SbSeI (Pnma) | perturbation theory for the Raman spectrum (r²SCAN, on rev-vdW-DF2's modes) | share of the strongest Raman line in the spectrum's area: 20 %
InAlS₂ (P3m1) | an independent-particle absorption spectrum (r²SCAN, shifted to HSE06's gap) | calculated height of the onset of absorption above the band gap: 0.35 eV | birefringence at 589 nm: 0.839 | refractive index at 589 nm: 3.38
Sr₃Ga (P6₃/m) | r²SCAN, with independent particles | film's extinction coefficient k at 365 nm: 1.89 | film's refractive index n at 365 nm: 1.16
YAsTe (Pnma) | r²SCANh | magnetic moment: 0.00 μB/atom
Zn₂TeS (R3m) | r²SCAN+rVV10 | lattice thermal conductivity along a at 300 K by the Boltzmann equation in r2SCAN: 10.82 W/(m K) | lattice thermal conductivity along b at 300 K by the Boltzmann equation in r2SCAN: 10.82 W/(m K) | lattice thermal conductivity along c at 300 K by the Boltzmann equation in r2SCAN: 9.54 W/(m K) | free path beyond which half of the heat is carried at 300 K by the Boltzmann equation in r2SCAN: 99.6 nm | mean lattice thermal conductivity with one isotope of each element at 300 K by the Boltzmann equation in r2SCAN: 10.84 W/(m K) | share of the heat-carrying phonons' scattering that is by four-phonon collisions at 300 K by the Boltzmann equation in r2SCAN: 16.0 %
Cd₂SiO₄ (R-3) | DFT (r2SCAN) | calculated Kane energy of the transition across the least direct gap: 0.00 eV
NbI₂Br₂ (Immm), (013)-oriented surface | r²SCAN+rVV10 | surface energy: 0.16 J/m2
TaVC (P2/m) | r²SCAN+rVV10 | ratio of the second-greatest to the greatest of the three principal plasma energies: 0.95 | share of sunlight that a flat surface absorbs: 45 % | transmittance of daylight through a film 10 nm thick: 21 % | plasmonic quality −ε1/ε2 at 633 nm: 0.00 | reflectance at 633 nm: 52 % | contrast of the reflectance between polarisations at 633 nm: 3 points
BaAg₂SnS₄ (I222) | AMSET without the carriers' screening of phonons (r²SCAN's bands fitted to HSE06's, with spin-orbit coupling) | mobility of electrons at 900 K by AMSET: 15 cm²/(V s) | peak power factor with electrons at 900 K by AMSET: 2.9 μW/(cm K²) | Seebeck coefficient with 10¹⁹ electrons per cm³ at 900 K by AMSET: -295 μV/K | peak figure of merit with electrons at 900 K for an assumed lattice: 0.23 | mobility of electrons at 900 K by AMSET along the second-best axis: 14 cm²/(V s) | rate at which polar phonons scatter electrons in the pure crystal at 900 K: 309.1 per ps
Ag₅In₂Cl₁₂ (C2/m) | HSEsol | formation energy: -0.81 eV/atom
Ti(CO₃)₂ (Pa-3), temperature: 300 | DFT (r2SCAN) | lattice thermal conductivity in its best direction at 300 K by the Boltzmann equation in r2SCAN: 1.35 W/(m K) | mean lattice thermal conductivity with one isotope of each element at 300 K by the Boltzmann equation in r2SCAN: 1.36 W/(m K) | share of the heat-carrying phonons' scattering that is by four-phonon collisions at 300 K by the Boltzmann equation in r2SCAN: 33.9 % | free path beyond which half of the heat is carried at 300 K by the Boltzmann equation in r2SCAN: 2.8 nm | lattice thermal conductivity along a at 300 K by the Boltzmann equation in r2SCAN: 1.35 W/(m K) | lattice thermal conductivity along b at 300 K by the Boltzmann equation in r2SCAN: 1.35 W/(m K)
Cu₂ZnIn₂S₅ (Cm) | TASK | calculated excess of the least direct gap over the band gap in TASK: 0.00 eV